Calculated properties

Crystal  System  Functional  Remark  ω$_{harm}$ (intensity-weighted mean) [cm^-1]
otherwise H-covered Si(110)  band of the bend of SiH bonded to Ge and two Si (mixed with the bend of SiH bonded to three Si; 2 modes per cell) at the reacting site after the step SiH2Cl2(g) → SiHCl2* + H* (at two bonded surface atoms (bare Ge and bare Ge)), 1.3 nm² cell  r²SCAN+rVV10  the product may have lower forms  629